With r²SCAN+rVV10, we obtain for the band of the antisymmetric deformation of CH3 bonded to C (mixed with the antisymmetric deformation of CH3 bonded to N; scissor of CH2 bonded to C and N; 5 modes per cell) at the reacting site after the step N-H* + Hf(NEtMe)4 → N-Hf(NEtMe)3* + HNEtMe on AlN(10-10), with one NH2 on each top Al and one H on each top N (0.9 nm² cell) (remark: not checked against measurements; noisy force constants; the product may have lower forms) an IR intensity per cell from the dynamic dipole normal to the surface of 3.6 km/mol.
Calculations on a nitrogen–zinc defect pair (N_O–Zn_Sn) in rutile SnO2 (charge +3, C1 symmetry, local vibrational mode: the 3rd highest of 3) with PBEsol at r²SCAN's lattice (remark: its lab check passed, but had no case like this; may lie within the host's longitudinal optical band) yield an ω_harm of 793 cm⁻¹.
Calculations on the protonolysis reaction RuHCl3(g) + H2(g) → RuH2Cl2(g) + HCl(g) with transition-state theory with Eckart tunneling on PW6B95-D3(BJ)//ωB97X-D3(BJ) (remark: the same calculation in ωB97M-V missed its lab check on rates; a ground state's spin is unsure; needs a change of spin, so may be far slower; a path in another spin may be far faster) yield a log10 of the high-pressure-limit rate constant (cm³ molecule⁻¹ s⁻¹) for the singlet pathway at 100 °C of -21.5, a log10 of the high-pressure-limit rate constant (cm³ molecule⁻¹ s⁻¹) for the singlet pathway at 200 °C of -19.3, a log10 of the high-pressure-limit rate constant (cm³ molecule⁻¹ s⁻¹) for the singlet pathway at 300 °C of -17.8 and a log10 of the high-pressure-limit rate constant (cm³ molecule⁻¹ s⁻¹) for the singlet pathway at 400 °C of -16.8.
With LAK on r²SCAN geometries, we obtain for an In atom (with a share of the trapped electrons; neighbours O at 2.11, 2.17, 2.20 and 2.20 Å; nearest metal Zn at 3.02 Å; 2.08 Å from the defect) at an O vacancy (charge 0; the missing O was bonded to 2 In and 2 Zn; nearest metals Zn at 1.7 Å, In at 2.1 Å, In at 2.1 Å, Zn at 2.7 Å and Zn at 3.3 Å) in a-InZnO (In:Zn = 1:2) (remark: such values missed their lab check, which had only other elements; a learned potential made the glass; it may ionize in a larger cell) a quadrupole coupling constant C_Q of ¹¹⁵In of 225 MHz and a quadrupolar asymmetry parameter ηQ of 0.68.
With DFT-r2SCAN, we obtain for a hafnium–lithium defect pair (Hf_Ga–Li_Ga) in monoclinic Ga2O3 (-1 charge state, on the gallium site with 6 oxygen neighbors between 1.94 and 2.07 Å) a Q_Ga (Bader, single atom at r = 4.4 Å from the defect centre) of 1.99 e.
With HISS, we obtain for an O vacancy near the SiO2/Al0.25Ga0.75N interface, polar faces of Al0.25Ga0.75N (3.0 Å into the amorphous SiO2 from interface 1, the metal face, (0001), of Al0.25Ga0.75N against SiO2, total charge 0, reaction: Si-Si + a free H atom → Si• + H-Si, or a bridge of H) (remark: one path at one site in one model; not checked against measurements) a forward activation energy of 0.23 eV, a back-reaction barrier, Eb,rev of 0.82 eV and a reaction energy (negative = exothermic) of -0.58 eV.
With DFT-r2SCAN, we obtain for palladium solute at the Σ11[1-10](113) symmetrical tilt grain boundary in face-centered cubic rhodium (replacing the most tightly squeezed rhodium atom, one solute atom for every 0.84 nm²) (remark: this method missed its lab check) an energy of the segregated solute minus that of the solute on a substitutional site in bulk Rh of 0.00 eV.
Calculations on vacancy-assisted lithium migration in TaN (space group P-6m2, no. 187) (substitutional on the Ta site, paired with V_Ta) with DFT-r2SCAN (remark: not checked against measurements; a structure wasn't relaxed in its final electronic state; activation energies built on it missed their lab check) yield a migration barrier within the (001) plane of 2.74 eV, an upper-bound activation energy for migration in three dimensions of 4.76 eV and a maximum saddle-point energy of the dopant-moving jumps, with the lowest dopant–vacancy pair as zero of 0.52 eV.
With RPBE//rev-vdW-DF2, we obtain for the reaction Al(CH3CH(CH2)CH3)3Cl* + ZrCp2Cl* → Zr(CH3CH(CH2)CH3)Cp2Cl* + Al(CH3CH(CH2)CH3)2Cl* on Al-terminated D023-ZrAl3(110) (remark: a much lower path may exist; only an estimate, as no saddle converged) an activation energy relative to the separately adsorbed reactants of 1.73 eV.
With ωB97M-V/SMD//B3LYP-D4, we obtain for the aqueous-phase hydrolysis of the Ti-O linkage by H3O⁺ in the Ti(OH)F2-OTi(OH)3 cluster representing TiO2 (3 more waters included explicitly, 1 mol dm⁻³ etchant, proceeds by hydrolysis) (remark: this method missed its lab check; the metal has fewer neighbors than in many solids, so may react far more easily than its film; the metal may hold too few waters; ωB97M-V's barriers on metals are below measured ones; forms with a further bridge, which can be much lower, were left out) an overall free-energy barrier ΔG‡ (25 °C, largest climb from the reactants or any earlier minimum) of 47.0 kJ/mol and a log10 of the Eyring rate constant per bond (s⁻¹) at 25 °C and 1 M etchant of 4.6.
Calculations on interstitial C (charge -1; spin moment 1 μB; 1.1 Å into the amorphous SiO2 from the interface; nearest its centre are C at 0.0 Å, O at 1.2 Å and C at 1.5 Å) in a stack of SiO2-covered 4H-SiC(1-100) with PBEsol on HSE06 geometries (remark: atoms' shifts narrowly missed their lab check; one small model of the interface; includes a wider rearrangement of the stack; atoms move off their sites) yield a defect-induced initial-state O 1s CLS of a single atom at 2.9 Å from the centre of the defect of -0.49 eV, a defect-induced initial-state Si 2p binding-energy shift for one atom 3.2 Å from the defect center (lower-valued of 2 site types at that distance) of -0.57 eV, an initial-state Si 2p core-electron binding energy shift (ΔCEBE) induced by the defect on one atom lying 3.2 Å from its centre, the higher in value of 2 classes at that radius of -0.35 eV, a defect-induced initial-state O 1s CLS of a single atom at 3.3 Å from the centre of the defect of -0.40 eV, an initial-state ΔBE(C 1s) due to the defect (single atom, 3rd highest ΔBE of 3 site types 3.4 Å from defect center) of -0.64 eV and an initial-state C 1s core-level shift (CLS) in binding energy due to the defect for a single atom at 3.4 Å from its centre (2nd highest in value of 3 inequivalent sites there) of -0.44 eV.
With rev-vdW-DF2, we obtain for Al(CH3CH(CH2)CH3)3 adsorbed on Al/Sc-terminated Al3Sc(111) precovered with 2.0 (MeCp) per nm² (surface cell area 2.03 nm²) (remark: this method missed its lab check on clean surfaces) a chemisorption or physisorption energy (negative if bound) of -1.34 eV.
Calculations on Al(CH3CH(CH2)CH3)2F* decomposition to Al(CH3CH(CH2)CH3)F* and CH3CH(CH2)CH3* on the Al-terminated (10-11) surface of Ni2Al3 with harmonic transition-state theory on RPBE//rev-vdW-DF2 yield a log10 kf(200 °C) in s⁻¹ of 6.9, a log10 kf(300 °C) in s⁻¹ of 7.8, a log10 kf(400 °C) in s⁻¹ of 8.5, a base-10 logarithm of the per-site reverse rate constant in s⁻¹ at 300 °C and unit coverages of 4.6 and a common logarithm of the reaction probability per molecule striking the surface from the gas at 300 °C of -3.7.
With DFT-PBEsol, we obtain for polar orthorhombic (Pca21) Hf0.5Zr0.5O2 with Ba on 3.12% of the cation sites and compensating vacancies on 1.56% of the O sites ((111) thin film, in-plane biaxial strain -1%, one Zr16Hf15BaO63 quasirandom supercell, homogeneous ferroelectric switching along the polar/spacer layer-exchange path) (remark: the same calculation in r2SCAN+rVV10 missed its lab check; real films switch at far lower fields) an ideal coercive field from the steepest point of the switching energy profile, forward of 10.8 MV/cm and a backward intrinsic coercive field (maximum-slope estimate from the switching path) of 7.8 MV/cm.
With RPBE//rev-vdW-DF2, we obtain for the reaction SiH2F* → SiHF* + H* on Si-terminated ZrSi2(021) (axes c < a < b) (remark: not checked against measurements) a surface reaction energy ΔE, each adsorbate in its own cell of -0.31 eV.
Calculations on the protonolysis reaction SiH2Cl2(g) + CH3CH2OH(g) → SiH2ClOCH2CH3(g) + HCl(g) with transition-state theory with Eckart tunneling on ωB97M-V//ωB97X-D3(BJ) (remark: this method missed its lab check on rates; part of the path wasn't followed, so the barrier may be higher) yield a log10 per-collision reaction probability (HPL, 100 °C) of -10.0, a log10 per-collision reaction probability (HPL, 200 °C) of -9.1, a log10 per-collision reaction probability (HPL, 300 °C) of -8.5 and a log10 per-collision reaction probability (HPL, 400 °C) of -8.1.